Simulation summary

SrInAlAs2 in P-3m1
functional: r2SCAN+rVV10
formation energy from the elements: -0.80 eV/atom

LiCu3Ni4O8 in C2/m
functional: r²SCAN
volumetric mass density: 6.47 g/cc
energy relative to the most stable decomposition products: 55 meV atom⁻¹
cohesive energy per atom: 4.47 eV/atom
total DOS at the Fermi energy: 0.26 per eV per atom

La2MgSb2 in P4/mbm
functional: r²SCAN
formation energy from the elements: -1.10 eV/atom

Na5Mn4O10 in P1
functional: r2SCAN+U
volumetric mass density: 4.17 g/cc

Ba2CrRuO6 in P-3m1
functional: r²SCAN
formation energy from the elements: -2.37 eV/atom

Rb2OsNbO6 in P-6m2
functional: r²SCAN
calculated E_gap: 0.97 eV

BaPa2O6 in P-62m
functional: r²SCAN
total magnetic moment per atom: 0.00 Bohr magnetons per atom

Ba3SnS4 in R3m
functional: r2SCAN+rVV10
volumetric mass density: 4.36 g/cc
energy relative to the most stable decomposition products: 7 meV atom⁻¹
cohesive energy per atom: 4.79 eV/atom